DFT results

lithium aluminum selenide (LiAlSe₂) in I-42d, tetragonal was studied in AM05, where its bulk modulus K equals 37 GPa.

CsIrS2 in R3m was studied in MACE-MPA-0 (machine-learned potential), where its bulk modulus K equals 68 GPa.

GaBiS2 in R-3m was studied in MACE-MPA-0 (machine-learned potential), where its bulk modulus K equals 43 GPa.

Within HSE06, Ti2FeIr2PdZn2 in P-4m2 is found to have a bulk modulus K of 214 GPa.